{"formula": "cubic NiPtBe2", "sg": "Fm-3m", "case": "(111) slab, no spin", "xc": "DFT-PBE", "surface energy [J/m²]": 2.18}
{"formula": "Heusler ScPt2Al", "case": "(110) slab", "xc": "DFT-r2SCAN", "surface energy [J/m²]": 1.24}